We ran hybrid DFT (HSE06) on a Pb-on-Bi substitution (Pb_Bi) in paraguanajuatite (dibismuth triselenide) and found that its d_NN(Pb–Se) at q = +1 is 2.88 angstrom, its displacement of Pb from the lattice site in charge state +1 is 0.14 angstrom, its d_NN(Pb–Se) at q = -1 is 2.96 angstrom and its displacement of Pb from the lattice site in charge state -1 is 0.07 angstrom.
We ran HSE06 on r²SCAN geometries on crystalline AlAs (F-43m) containing 6.25 C_As impurities per hundred As sites (1.4×10²¹ cm⁻³) (periodic dopants in charge state q = 0, undoped lattice parameters from r2SCAN, w/o SOC) (remark: this method missed its lab check) and found that its calculated E_g(doped) − E_g(undoped), taken between host-like band edges is -0.129 eV.
When the recoil ejection of AlBr2 from the surface of initially clean Al(111) with 4.8 Br atoms added per nm² (kick along the outward normal to the group AlBr2 as a whole, which has 1 Al-Al and 1 Al-Br bonds to the surface and whose Al lies 0.98 Å below the highest atom, 0.83 nm² cell at 0 K, one trajectory after a recoil of 4.764 eV, the departing fragment being the kicked atoms with any ligands that hung on them, less any that have broken away) is calculated with r²SCAN molecular dynamics, the Δz(t = 23.44 fs) of the outgoing fragment is 0.51 angstrom, the Δz(t = 50.71 fs) of the outgoing fragment is 1.07 angstrom, the Δz(t = 77.98 fs) of the outgoing fragment is 1.57 angstrom, the Δz(t = 105.25 fs) of the outgoing fragment is 2.00 angstrom, the Δz(t = 144.21 fs) of the outgoing fragment is 2.51 angstrom and the Δz(t = 194.86 fs) of the outgoing fragment is 3.03 angstrom.
When In substituting for Pd in amorphous Pd80Si20 (averaged over sites) is calculated with RPBE on r²SCAN geometries (remark: not checked against measurements; a learned potential made the glass; only 2 sites gave a value; sites were chosen for an easy hop of the host's atom), the vacancy binding energy, E_b, with a neighbouring Pd vacancy (positive if attractive) is 0.19 eV.
When a pair made of a W-on-Hf substitution and an O vacancy defect (W_Hf–v_O) in monoclinic hafnium(IV) oxide (P21/c) (charge +2, spin 1, on the O site with 3 Hf at a mean 2.08 Å, about C1 symmetry, nucleus: O with 1 W at 2.02 Å and 3 Hf at 2.19 to 2.32 Å, 2.02 Å from the atom with the most spin) is calculated with hybrid DFT (HSE06), the l = 1 component of the spin population in the atom's PAW sphere is 0.025 electrons.
When C on O's site next to Nb on Zr's site in monoclinic ZrO2 (P21/c) (charge -2, spin 1/2, on the O site with 4 Zr at a mean 2.21 Å, about C1 symmetry, nucleus: Zr with 6 O at 2.08 to 2.30 Å and 1 C at 2.15 Å, 3.3 Å from the atom with the most spin) is calculated with DD-PBE0 on HSE06 geometries, the Voronoi atomic spin population ρ is 0.001 electrons.
We ran r²SCAN+rVV10 on the reaction F(g) → F(surface) on F-adsorbed Ru(10-10) (θ = 8.7 F/nm², initially adsorbate-free surface) (surface unit cell of 0.92 nm²) (remark: this method missed its lab check; its electronic state is in doubt; r2SCAN+rVV10's magnetism here may be an artefact) and found that its mean ΔE_rxn from zero up to this coverage is -4.26 eV.
We ran transition-state theory on rev-vdW-DF2//r²SCAN+rVV10 on the etch step (*CH2)SiF(CH3)2 + H2O(g) → *CH3 + SiF(CH3)2(OH)(g) (H2O breaking the last Si-C back bond) on (101) surface of α-cristobalite SiO2 with a single-silanol density of 4.9 nm⁻² (1.63 nm² supercell) (remark: r2SCAN+rVV10 missed its lab check on barriers) and found that its log10 of the reaction rate per free site in s⁻¹ from the gas phase at 1 Torr and 25 °C is -22.5, its log10 of the reaction rate per free site in s⁻¹ from the gas phase at 1 Torr and 250 °C is -11.8, its log10 of the reaction rate per free site in s⁻¹ from the gas phase at 1 Torr and 600 °C is -6.0, its log10 of the rate constant in s⁻¹ for reaction from the adsorbed state at 25 °C is -20.3, its log10 of the rate constant in s⁻¹ for reaction from the adsorbed state at 250 °C is -6.0 and its log10 of the rate constant in s⁻¹ for reaction from the adsorbed state at 600 °C is 1.6.
When an O atom (bonded to 2 Ga and 1 Zn; 2.73 Å from the defect) at an O vacancy holding two H (charge +2; as one H on metal and a hydroxyl; the missing O was bonded to 3 Ga; nearest metals Ga at 1.8 Å, Ga at 1.8 Å, Ga at 2.5 Å, Ga at 3.3 Å and Ga at 3.4 Å) in amorphous gallium-zinc oxide (5:1 Ga:Zn) is calculated with DFT (r2SCAN) (remark: not checked against measurements; a learned potential made the glass; without the cell's charged background, about 0.2 eV higher per unit of positive charge; with the core hole its sign may differ), the O 1s binding energy shift without final-state effects, relative to the O average in the defect-free film is 0.62 eV and the initial-state oxygen 1s core-electron binding energy minus that of the same atom without the defect is 0.42 eV.
When gaseous Zr(NH2)3(NMe2) (name: triamido(dimethylamido)zirconium) is calculated with binary-encounter-Bethe (BEB) theory on G0W0 levels//ωB97X-D3(BJ) (remark: not checked against measurements), the total ionization cross section at an incident electron energy of 70 eV is 23.1 Å², the total ionization cross section at an incident electron energy of 100 eV is 22.4 Å², the total ionization cross section at an incident electron energy of 200 eV is 17.8 Å², the total ionization cross section at an incident electron energy of 500 eV is 10.4 Å² and the total ionization cross section at an incident electron energy of 1000 eV is 6.32 Å².
When the etch step (*Ge)(*GeH)2Ge(NH2) + H2O(g) → (*Ge)(*GeH)Ge(NH2)(OH) + *GeH2 (H2O breaking the Ge-Ge chain bond) on (110) surface of germanium with every outermost atom terminated by a single hydrogen atom (1.36 nm² supercell) is calculated with r²SCAN+rVV10, the ZPE(TS) − ZPE(adsorbed reactant) is -0.10 eV, the zero-point energy correction to the TS energy with respect to the isolated reactants is -0.02 eV, the ZPE correction to the reactant adsorption energy is 0.08 eV and the change in zero-point energy from the separated reactants to the product is 0.04 eV.
We ran RPBE//r²SCAN+rVV10 on the reaction O-SiHCl2* + H2O → O-SiHCl(OH)* + HCl (co-reactant's ligand exchange; following O-H* + SiHCl3 → O-SiHCl2* + HCl; the grafted Si is bonded to one O of the surface) on hydroxylated α-Al2O3(0001), with 15.3 bridging OH per nm² (1.37 nm² cell) (remark: r2SCAN+rVV10 missed its lab check on barriers) and found that its activation energy from the adsorbed state is 0.61 eV, its TS energy relative to isolated reactants is 0.38 eV, its reverse activation energy from an intermediate is 0.43 eV and its effective activation barrier E_eff (maximum height of any state above any preceding state, desorption included) is 0.61 eV.
When the reaction OH* + HCOOH → O2CH* + H2O (surface group's replacement) on hydroxylated wz-ZnO(0001) with 5.6 bridging OH per nm² (surface cell area 1.08 nm²) is calculated with ωB97M-V//r²SCAN+rVV10 (remark: not checked against measurements; the polar slab has an unscreened field; the product isn't quite the equation's), the ΔE_rxn from the separated reactants to the separated products is -0.99 eV, the pre-desorption reaction energy, from separated reactants to adsorbed products is -2.07 eV and the E_des (product) is 1.08 eV.
We ran r²SCAN molecular dynamics on the recoil ejection of Mo from the surface of initially clean Mo(110) with 3.6 N atoms added per nm² (0 K, 0.84 nm² cell, one trajectory: Mo kicked outward along the normal with 11.49 eV, 10 Mo-Mo and 1 Mo-N bonds to the surface, 1.08 Å below the topmost atom) and found that its Mo rise (t = 10.65 fs) is 0.50 angstrom, its Mo rise (t = 22.99 fs) is 1.04 angstrom, its Mo rise (t = 36.33 fs) is 1.57 angstrom, its Mo rise (t = 48.32 fs) is 2.02 angstrom, its Mo rise (t = 64.24 fs) is 2.55 angstrom and its Mo rise (t = 81.08 fs) is 3.04 angstrom.
We ran LAK on r²SCAN geometries on a Ga atom (bonded to 4 O at 1.87 to 1.92 Å) in amorphous In-Ga oxide (In:Ga = 1:2) (defect-free, quenched sample 3) (remark: such values missed their lab check; a learned potential made the glass) and found that its nuclear quadrupole coupling constant C_Q of ⁷¹Ga is -12.9 MHz.
When the reaction Al(C2H5)3* + RuCl2(CO)3* → Al(C2H5)3Cl* + RuCl(CO)3* on Al/Ru-terminated RuAl(110) is calculated with harmonic transition-state theory on rev-vdW-DF2 (remark: this method missed its lab check on barriers; the barrier may be too low, as DFT didn't follow the whole path), the log10 of the site-normalized forward rate constant in s⁻¹ at unit coverages, 200 °C is 1.5, the log10 of the site-normalized forward rate constant in s⁻¹ at unit coverages, 300 °C is 3.4 and the log10 of the site-normalized forward rate constant in s⁻¹ at unit coverages, 400 °C is 4.8.
We ran HSE06 on r²SCAN geometries on an O atom (neighbours Ga at 1.84 Å (which has 4 O), Zn at 1.91 Å (3 O), Zn at 1.99 Å (4 O); 3.03 Å from the defect) at an O vacancy (charge +2; the missing O was bonded to 1 Ga and 3 Zn; nearest metals Zn at 2.3 Å, Zn at 2.4 Å, Zn at 2.5 Å, Ga at 3.1 Å and Zn at 3.4 Å) in amorphous Ga-Zn oxide (Ga:Zn = 1:5) (remark: such values missed their lab check; a learned potential made the glass; includes a lasting rearrangement of the glass) and found that its ¹⁷O quadrupole coupling C_Q (eQV_zz/h) is -3.24 MHz and its η_Q is 0.86.
When the band of the symmetric Ti-O stretch of O bonded to three Ti (the lower in wavenumber of 2 such; 11 modes per cell) on TiN(111), with a full layer of O in the places of the next N (0.9 nm² supercell) is calculated with r²SCAN+rVV10 (remark: an idealized termination), the bond length averaged over the stretching bonds is 1.957 angstrom and the Cartesian interatomic force constant along the bond is 3.6 eV/Å².
We ran LAK on r²SCAN geometries on an O atom (bonded to 4 In at 2.11 to 2.49 Å) (the higher in coupling of 2 such) in amorphous indium-zinc oxide (5:1 In:Zn) (quenched sample no. 5, free of defects) (remark: such values missed their lab check; a learned potential made the glass) and found that its ¹⁷O quadrupole coupling C_Q (eQV_zz/h) is 2.80 MHz.
When diamond-cubic Si (Fd-3m) with 3.12% of its atoms replaced by V (1.5×10²¹ cm⁻³) (periodic dopants in charge state q = 0, undoped lattice parameters from r2SCAN, w/o SOC) is calculated with HSE06 on r²SCAN geometries (remark: not checked against measurements; its carriers are neither clearly free nor bound; the valence band edge is ill-defined), the average energy above E_V of the second-lowest minority-spin V d-derived level in the CB is 3.42 eV, the onset of the second-lowest minority-spin V-d level in the conduction band above E_VBM is 3.36 eV, the top of the second-lowest minority-spin V d state within the conduction band, measured from the VBM is 3.48 eV, the occupation of the second-lowest minority-spin V d level in the CB is 0.0 % and the localisation on V of the next-to-lowest minority-spin V d level in the conduction band is 30 %.
We ran r²SCAN+rVV10 on the reaction N-AlMe(NH2)* + NH3 → N-Al(NH2)2* + CH4 (co-reactant's ligand exchange; following N-H* + AlMe3 → N-AlMe2* + CH4 and then N-AlMe2* + NH3 → N-AlMe(NH2)* + CH4; the grafted Al is bonded to one N and two NH2 of the surface) on β-Si3N4(0001) with 6.0 NH2 and 6.0 NH per nm² (1.50 nm² cell) (remark: not checked against measurements) and found that its energy change on reactant adsorption (adsorbed minus separated) is -0.43 eV, its ΔE_rxn (separated reactants → separated products) is -0.94 eV, its pre-desorption reaction energy E_rxn (vs. separated reactants) is -1.10 eV and its energy cost of releasing the product molecule from the surface into the gas phase is 0.16 eV.
We ran hybrid DFT (HSE06) on a Pt-on-Si substitution (Pt_Si) in 4H-carborundum (4H stacking, Q = -2 e, electron spin 1, hexagonal (h) Si position, defect symmetry ≈ C_3v) (remark: the ground state is unsure) and found that its total spin population on the C atoms is 0.94 electrons, its total spin population on the Pt atoms is 0.77 electrons and its total spin population on the Si atoms is 0.29 electrons.
When the PtF6* + Si* → PtF5* + SiF* step on the (111) surface of Pt is calculated with harmonic transition-state theory on rev-vdW-DF2 (remark: this method missed its lab check on barriers; the saddle is only one stage's, and another may be higher; a lower minimum lies just before the saddle; DFT didn't follow the whole path), the log10 of the site-normalized forward rate constant in s⁻¹ at unit coverages, 200 °C is 13.0, the log10 of the site-normalized forward rate constant in s⁻¹ at unit coverages, 300 °C is 13.1 and the log10 of the site-normalized forward rate constant in s⁻¹ at unit coverages, 400 °C is 13.1.
When an O atom (bonded to 1 In and 2 Ga; 3.17 Å from the defect) at interstitial H (charge +1; as a hydroxyl; nearest metals Ga at 2.3 Å, Ga at 2.5 Å, In at 2.8 Å, Ga at 2.8 Å and In at 3.3 Å) in amorphous indium-gallium oxide (1:5 In:Ga) is calculated with HSE06 on r²SCAN geometries (remark: such values missed their lab check; a learned potential made the glass; includes a lasting rearrangement of the glass), the ¹⁷O quadrupole coupling C_Q (eQV_zz/h) is 6.37 MHz.